Simulation summary

Crystal & Case & Method & Remark & C_Q (e²qQ/h) of ¹⁷O [MHz] & η_Q \\
\hline
a-InGaZnO₄ (cooling rate 3 K/ps) & O atom (bonded to 3 Ga; 3.08 Å from the defect) at an O vacancy holding one H (charge +1; as H on metal; the missing O was bonded to 2 In and 1 Zn; nearest metals Zn at 1.8 Å, In at 2.1 Å, In at 2.1 Å, Ga at 3.3 Å and Zn at 3.5 Å) & r2SCAN & such values missed their lab check; a learned potential made the glass & 4.87 & 0.35 \\